DFT results

zinc selenide (F-43m), N_Se at the Se core of the 30° Shockley partial dislocation, Burgers vector 1/6⟨112⟩, line along ⟨110⟩, glide plane (111), lowest core structure found, one defect per 16.0 Å of line by HSE06 on r2SCAN geometries (remark: not checked against measurements) → equilibrium charge state q at the dislocation core for EF = E_VBM + Eg/2 1 e, most stable charge state in the bulk with the Fermi level at mid-gap -1 e
tin interstitial in amorphous La2O3, Fermi level at mid-gap by r²SCAN (remark: not checked against measurements; a learned potential made the glass) → q of the most stable charge state 2 e
silicon (Fd-3m), Ru on an interstitial site at the Shockley partial with a 90° angle between Burgers vector and dislocation line, Burgers vector 1/6⟨112⟩, line along ⟨110⟩, glide plane (111), core structure: glide set, with the double-period reconstruction, one defect per 15.4 Å of line by HSE06 on r2SCAN geometries (remark: not checked against measurements) → equilibrium charge state q at the dislocation core for EF = E_VBM + Eg/2 0.00 e, most stable charge state in the bulk with the Fermi level at mid-gap 0.00 e, core-site defect level (+1/0) above bulk Ev 0.25 eV, core-site defect level (0/-1) above bulk Ev 0.84 eV, charge transition level ε(+1/0) in the bulk, relative to the VBM 0.12 eV, charge transition level ε(0/-1) in the bulk, relative to the VBM 1.14 eV
yttrium interstitial in amorphous LaAlO3, Fermi level at mid-gap by PBEsol on r2SCAN geometries (remark: not checked against measurements; a learned potential made the glass) → q of the most stable charge state 3 e
gallium phosphide (F-43m), In_Ga substitutional defect at a 30° Shockley partial with P core, Burgers vector 1/6⟨112⟩, line along ⟨110⟩, glide plane (111), core structure: glide set, with its core atoms paired along the line, one defect per 15.4 Å of line by HSE06 on r2SCAN geometries (remark: not checked against measurements) → equilibrium charge state q at the dislocation core for EF = E_VBM + Eg/2 0.00 e, most stable charge state in the bulk with the Fermi level at mid-gap 0.00 e
molybdenum interstitial in amorphous Al2SiO5, Fermi level at mid-gap by HSE06 on r2SCAN geometries (remark: not checked against measurements; a learned potential made the glass; a higher charge may be more stable) → q of the most stable charge state 2 e
gallium arsenide (F-43m), Sn_Ga at the As core of the perfect 60° dislocation, Burgers vector 1/2⟨110⟩, line along ⟨110⟩, glide plane (111), core structure: glide set, with a 5/7 ring and a single period, one defect per 16.0 Å of line by HSE06 on r2SCAN geometries (remark: not checked against measurements) → equilibrium charge state q at the dislocation core for EF = E_VBM + Eg/2 1 e, most stable charge state in the bulk with the Fermi level at mid-gap 1 e
AlN (P63mc), Cd on Al's site at the threading screw (c-type) dislocation, Burgers vector [0001], line along [0001], lowest core structure found, one defect per 10.0 Å of line by HSE06 on r2SCAN geometries (remark: not checked against measurements) → equilibrium charge state q at the dislocation core for EF = E_VBM + Eg/2 -1 e, most stable charge state in the bulk with the Fermi level at mid-gap -1 e, core-site defect level (0/-1) above bulk Ev 2.06 eV, charge transition level ε(+1/0) in the bulk, relative to the VBM 0.31 eV, charge transition level ε(0/-1) in the bulk, relative to the VBM 1.01 eV
strontium interstitial in amorphous Si2N2O, Fermi level at mid-gap by HSE06 on r2SCAN geometries (remark: not checked against measurements; a learned potential made the glass; no lower charge was tried; the guest binds to a flaw of the glass in some cells) → q of the most stable charge state 2 e
tungsten interstitial in amorphous Si3N4, Fermi level at mid-gap by DD-PBE0 on r2SCAN geometries (remark: not checked against measurements; a learned potential made the glass; no lower charge was tried; the guest binds to a flaw of the glass in some cells) → q of the most stable charge state 0.00 e
rhodium interstitial in amorphous MgAl2O4, Fermi level at mid-gap by r2SCAN+rVV10 on r2SCAN geometries (remark: not checked against measurements; a learned potential made the glass) → q of the most stable charge state 1 e